DFT results

| Crystal | System | Functional | Remark | Result |
|---|---|---|---|---|
| 4H-SiC | F interstitial paired with a B-on-Si substitution, 4H polytype, charge 0, on the Si site with 4 C at 1.89 to 1.90 Å, atom: B with 1 F at 1.52 Å and 3 C at 1.67 to 1.72 Å, part of the defect | PBEsol ΔSCF on r2SCAN geometries | such values missed their lab check, which had only other elements | B 1s core-level shift with respect to B_Si in the -1 charge state 1.48 eV |
| cubic BN | O-on-N substitution, charge -1, atom: B with 3 N at 1.53 Å and 1 B at 1.64 Å, 2.3 Å from the defect | PBEsol ΔSCF on r2SCAN geometries | such values missed their lab check, which had only other elements | B 1s XPS chemical shift relative to the defect-free host -2.77 eV |
| diamond cubic Si | Ge substitutional paired with a B substitutional, charge -1, atom: B with 3 Si at 2.07 Å and 1 Ge at 2.15 Å, part of the defect | HSE06 ΔSCF on r2SCAN geometries | such values missed their lab check, which had only other elements; one k-point can split like atoms by about 0.3 eV | B 1s core-level shift with respect to B_Si in the -1 charge state 0.07 eV |
| dried amorphous SiO2, with strained, exposed Si and 1.4 free OH per nm² | B atom (bonded to 3 Cl, and to O of the surface) of intact adsorbed BCl3, coverage 0.69 per nm² | r2SCAN ΔSCF on r2SCAN+rVV10 geometries | not checked against measurements; one small patch, and a learned potential made the glass; the surface is metastable, as it has a lower form; at best metastable, as a reacted form is lower | B 1s XPS peak shift in binding energy, referenced to B with 3 bonded Cl neighbours in BCl$_3$ vapour -1.08 eV; initial-state component of the B 1s binding energy shift with respect to B coordinated by 3 Cl atoms in gaseous BCl$_3$ -0.26 eV; screening contribution to the B 1s binding energy shift with respect to B bound to 3 Cl atoms in gaseous BCl$_3$ -0.82 eV |
| bare α-Al$_2$O$_3$ (0001) substrate | B atom (in BCl2; bonded to 2 Cl, and to 2 O of the surface) of reacted BCl3 (split into BCl2 (on Al and O) and Cl (on Al)), coverage 0.73 per nm² | PBEsol ΔSCF on r2SCAN+rVV10 geometries | not checked against measurements; other products may be lower | B 1s XPS peak shift in binding energy, referenced to B with 3 bonded Cl neighbours in BCl$_3$ vapour -1.34 eV |